Calculated properties

formula, space group, case, functional, remark, result, measured
Pb15RhS32, "P1, triclinic", -, HSE06 hybrid DFT, -, enthalpy of formation -0.31 eV per atom, -
ZnFe5O9, "P21/c, monoclinic", -, r2SCAN+U, -, shear elastic modulus 83 GPa; tensile modulus 219 GPa, -
Cr4ReB3, "I4/mcm, tetragonal", (112) surface, r2SCAN meta-GGA, -, surface energy per unit area 2.86 J/m², -
Ir3Si, "P4/mbm, tetragonal", spin polarisation off, r2SCAN meta-GGA, -, crystal density 18.35 g/cm³; atomization energy per atom 6.87 eV per atom; D(EF) 0.312 per eV per atom, "Ir3Si (SeTl type, I4/mcm): density = 18.52 g/cm³"
Hf2CN, Fd-3m, -, r2SCAN meta-GGA, -, shear elastic modulus 199 GPa; tensile modulus 477 GPa, -
V4Pd2C3, "P-3m1, trigonal", -, r2SCAN meta-GGA, -, enthalpy of formation -0.50 eV per atom, -
PdAl2, "Fm-3m, cubic", -, r2SCAN meta-GGA, -, enthalpy of formation -0.63 eV per atom, -
mattagamite (CoTe2), -, -, r2SCAN+rVV10, -, enthalpy of formation -0.19 eV per atom, "formation enthalpy = -19.5 kcal/mol (measured at 603-723 K, corrected to 298 K with estimated heat capacity change, emf cell)"
Pb3TiO5, "P21, monoclinic", -, G0W0 with spin-orbit coupling, -, calculated energy gap 3.88 eV, -
Y6N7, "Cm, monoclinic", -, r2SCAN meta-GGA, -, atomic volume 14.3 Å^3/atom, -
Zn3CoSe4, "P-4m2, tetragonal", -, r2SCAN meta-GGA, -, site magnetic moment (max.) 2.31 μB; saturation magnetisation μ_0M_s 0.00 T; energetic preference for ferromagnetism over the lowest-lying alternative ordering -110 meV per magnetic atom, -
Sc4WRu5, "P4/m, tetragonal", (211) surface, r2SCAN meta-GGA, -, surface energy per unit area 2.33 J/m², -
Hf2O3Se, "P4/nmm, tetragonal", "ion: O, by: vacancy, directions: 1", "r2SCAN+rVV10 (on a learned potential's structures, which DFT didn't relax again where its forces were small, with any size correction from that potential's own relaxations)", here with no correction for the supercell's size, activation energy for oxygen migration by the vacancy mechanism along the most favourable path 0.33 eV, -
SnO2, "Pbcn, orthorhombic", -, r2SCAN meta-GGA, -, crystal density 6.95 g/cm³; energy above the lowest-energy combination of other phases 11 meV atom⁻¹; atomization energy per atom 4.84 eV per atom, "SnO2 (tetragonal, P42/mnm): density = 7 g/cm³, cohesive energy = 4.77 eV per atom (atomization enthalpy at 298 K, thermochemical cycle)"
Rh2AlGe2, P-3m1, -, r2SCAN meta-GGA, -, enthalpy of formation -0.56 eV per atom, -
Ni9Al6Si10, "Imm2, orthorhombic", -, DFT (PBEsol), -, K0 162 GPa, -
Sc3Cu4Au, "P4/mmm, tetragonal", -, r2SCAN meta-GGA, -, atomic volume 16.0 Å^3/atom, -
Ba2Sr2Ti2Nb4O13, "Fmm2, orthorhombic", (100) surface, r2SCAN meta-GGA, -, work function 0.87 eV, -
VCoPo, "F-43m, cubic", -, r2SCAN meta-GGA, -, shear elastic modulus 37 GPa; tensile modulus 95 GPa, -
LaErO3, "Pnma, orthorhombic", -, HSE06 hybrid DFT, 4f levels left out, calculated direct gap Eg^dir 6.40 eV; calculated energy gap including spin-orbit interaction 6.37 eV, -
Ti2TcPd5, "Pmmm, orthorhombic", -, r2SCAN meta-GGA, the magnetic order is undecided, total magnetic moment per atom 0.00 μB/atom, -
Y4Ta12O35S, "Cm, monoclinic", -, r2SCANh, -, atomic volume 12.4 Å^3/atom, -
NaNbO3, Cc, -, r2SCAN meta-GGA, -, shear elastic modulus 20 GPa; tensile modulus 53 GPa, -
RuAu2Al2, I4/mmm, -, r2SCAN meta-GGA, -, enthalpy of formation -0.56 eV per atom, -
Mn11Ge8, "Pnma, orthorhombic", (001) surface, r2SCAN meta-GGA, -, surface energy per unit area 1.19 J/m², -
BeB2O4, "P1, triclinic", -, r2SCAN meta-GGA, -, K0 243 GPa, -
CuInGeS4, I-4, -, r2SCAN+rVV10, -, enthalpy of formation -0.54 eV per atom, -
Mn3Hf2N5, "R-3m, rhombohedral", -, r2SCAN meta-GGA, the magnetic order is undecided, total magnetic moment per atom 0.00 μB/atom, -
Li2InAlTeSe3, "Pc, monoclinic", antimony on the tellurium site, "r2SCAN+rVV10, against HSE06's band edges", -, depth of the donor charge transition level from the CBM 2.30 eV; acceptor charge transition level referenced to the VBM 1.53 eV; deepest defect level measured from the nearest band edge 1.34 eV; acceptor-related emission peak energy 1.17 eV; classical capture barrier 0.95 eV, -
ZnBe3Te4, "I-42m, tetragonal", (102) surface, r2SCAN meta-GGA, -, surface energy per unit area 0.40 J/m², -
CuAlF6, R-3, -, r2SCAN+rVV10, -, enthalpy of formation -2.77 eV per atom, -
HgScIO6, "P-31c, trigonal", -, r2SCAN+rVV10, -, crystal density 6.65 g/cm³; energy above the lowest-energy combination of other phases -12 meV atom⁻¹; atomization energy per atom 3.97 eV per atom, -